MACE-MPA-0 (machine-learned potential) run on GdAu2 (space group P6/mmm), at 3 GPa finished: single-crystal elastic constant C44 = 29.48 GPa, isotropic Poisson ratio (VRH) = 0.380, polycrystalline longitudinal elastic wave velocity v_l = 3.019 km/s, transverse sound velocity v_t of the polycrystalline aggregate = 1.329 km/s, θ_D^el = 159.8 K
DFT-PBEsol run on Sn3Zn2O8 (space group #12), pressurized to 1.5 GPa finished: m_e* = 0.23 mₑ
RPBE run on AlGaInN3 (space group #4) (remark: doubtful: it includes the strain energy of another functional's geometry) finished: formation enthalpy = -0.36 eV per atom
DFT-PBE run on AlAgRuTi (space group #216) finished: formation enthalpy = -0.32 eV per atom
DFT-PBEsol run on In3AlN4 (space group Pmm2) finished: G_Hill = 64.61 GPa, modulus of elasticity (Hill average) = 169.3 GPa, isotropic Poisson ratio (VRH) = 0.310, empirical Vickers hardness estimate = 9.756 GPa, polycrystalline longitudinal elastic wave velocity v_l = 6.100 km/s
DFT (LDA) run on NiIrSi2 (space group #99) finished: ρ_calc = 10.27 g/cm^3, mean NN distance = 2.340 Å, unit cell dimension a = 3.184 Å, cell length c = 4.897 Å, mean bond length between the Ir site and its 6 nearest neighbours = 2.442 Å
PBE+D3(BJ) run on lithium formate monohydrate (LiCH3O3), pressurized to 4 GPa finished: cell volume per atom = 8.3 Å^3/atom
HSE06@PBE run on SnAl2SrO6 (space group #155) finished: calculated E_gap = 2.07 eV